When Sn3O4 (P42/mbc) is calculated with r²SCAN + spin-orbit coupling, the conductivity-to-relaxation-time ratio (undoped, a direction, 900 K) is 8.5e-05 ×10¹⁸ per Ω m s and the σc/τ (undoped, 900 K) is 8.5e-05 ×10¹⁸ per Ω m s.
We ran r²SCAN + spin-orbit coupling on Cu2HfSe3 (C2/m) (remark: The undoped crystal's own electrons and holes change the coefficient by 10 μV/K or more up to 10¹⁸ per cm³ at 600 K and up to 10¹⁹ at 900 K, and the second set's often at heavier doping and lower temperature too. Those values, of which some even have their sign reversed, hang on the gap, and on giving electrons and holes the same relaxation time. r2SCAN usually makes a gap too narrow) and found that its intrinsic σ/τ at room temperature is 2.5e-06 ×10¹⁸ per Ω m s.
When Sr4ZrN4 (P-1) is calculated with r²SCAN + spin-orbit coupling (remark: The undoped crystal's own electrons and holes change the coefficient by 10 μV/K or more up to 10¹⁸ per cm³ at 900 K, and the second set's often at heavier doping and lower temperature too. Those values hang on the gap, and on giving electrons and holes the same relaxation time. r2SCAN usually makes a gap too narrow. HSE06 gives these bands a gap of 1.76 eV), the intrinsic σ/τ at 600 K is 3.2e-05 ×10¹⁸ per Ω m s.
We ran HSE06 + spin-orbit coupling on Sn4GeTe4Se (R3m) and found that its σc/τ (undoped, 300 K) is 0.052 ×10¹⁸ per Ω m s, its σc/τ (undoped, 600 K) is 0.64 ×10¹⁸ per Ω m s and its σc/τ (undoped, 900 K) is 2.2 ×10¹⁸ per Ω m s.